When the reaction O-Si(nPr)(OMe)2* + H2O → O-Si(nPr)(OH)(OMe)* + MeOH (co-reactant's ligand exchange; following O-H* + Si(nPr)(OMe)3 → O-Si(nPr)(OMe)2* + MeOH; the grafted Si is bonded to one O of the surface) on amorphous SiO2 with 4.1 OH per nm² (1.45 nm² cell) is calculated with r2SCAN+rVV10 (remark: one patch of a glass that a learned potential made), the Bader charge of the reacting Si atom at the transition state is 3.24 e.